According to r2SCAN+rVV10, the band of the antisymmetric C-H stretch of CH3 bonded to C (2 modes per cell) at the reacting site after the step O-H* + SiMe3(OEt) → O-SiMe2(OEt)* + CH4 on α-cristobalite SiO2(101) with 4.9 single silanols per nm² (1.6 nm² cell) (remark: not checked against measurements; the product may have lower forms) has an out-of-plane IR intensity per cell of 12 km/mol.